Formula  Space group  Theory  Result  experiment
Li2Al2SiS6  Fdd2, #43  HSE06 hybrid DFT  computed band gap 4.60 eV  -
Cs2TiS3  Cmcm, #63  r2SCAN, of the electrons alone, at long wavelengths  birefringence δ 0.550; real part of the refractive index 2.185  -
AuSCl  P21/c, #14  HSE06 hybrid DFT  computed direct gap Eg^dir 2.20 eV  -
MgAg6Sn  Fm-3m, #225  r2SCAN meta-GGA  ΔHf -0.02 eV atom⁻¹  -
PbGa2O4  Ama2, #40  r2SCAN with spin-orbit coupling  r²SCAN conduction-band-edge Rashba constant 1.09 eV Å; single-axis share of the spin texture at the conduction band minimum in r²SCAN 100 %; overall uniaxial spin fraction at the conduction band minimum in r²SCAN 100 %; valence-band-edge valley splitting calculated with r²SCAN 0.000 meV  -
CsAsSe2  C2/m, #12  HSE06 hybrid DFT  computed band gap 2.21 eV  -
La2Ru3Si5  Ibam, #72  a learned potential, Reuss's bound at 300 K, on a structure that the potential relaxed and DFT didn't  Reuss bulk modulus at room temperature from a machine-learning interatomic potential 150.1 GPa  -
RbAu  Pm-3m  GGA-PBE  ρ 6.35 g/cc; energy relative to the most stable decomposition products -13 meV atom⁻¹; cohesive energy 2.18 eV atom⁻¹  density 6.78 g/cm³ (CsCl type)
CuInHfO4  R3m, #160  r2SCAN meta-GGA  ΔHf -2.06 eV atom⁻¹  -
cubic Ba2BiSbO6  -  HSE06 hybrid DFT  magnetic moment per atom 0.00 μB/atom  -
Rb2NaScI6  Fm-3m, #225  r2SCAN+rVV10  me* 2.41 m₀  -
BaSrNp2N6  I222, #23  r2SCAN meta-GGA  atomic volume 15.4 A^3/atom  -
Pd3InH  Pm-3m  r2SCAN meta-GGA  ΔHf -0.47 eV atom⁻¹  -
CsNaPtP2  Cmcm, #63  r2SCAN+rVV10  ρ 5.51 g/cc; energy relative to the most stable decomposition products 34 meV atom⁻¹; cohesive energy 3.66 eV atom⁻¹  -
lithium barium orthophosphate  P31c, #159  evGW0  computed band gap 7.95 eV  -
CsPd5BiS2  P4/mmm  r2SCAN+rVV10  magnetic moment per atom 0.00 μB/atom  -